Calculated properties

## V5Cr (P4/mmm, No. 123), fixed Ta5Cr cell
PET-OMat-S (machine-learned potential) results
remark: without LO-TO splitting
top zone-centre optical mode: 174 cm⁻¹

## InGaTe (P3m1, No. 156)
PET-OMAD-S (machine-learned potential) results
remark: without LO-TO splitting
top zone-centre optical mode: 135 cm⁻¹